DFT results

formula, symmetry, method, result
monoclinic lanthanum silver zinc arsenide LaAgZnAs2, P21/m, r2SCAN, ΔHf -0.85 eV atom⁻¹
hexagonal Hf-Rh-Ga compound HfRhGa, P-62m, r2SCAN, V/N 16.5 A^3/atom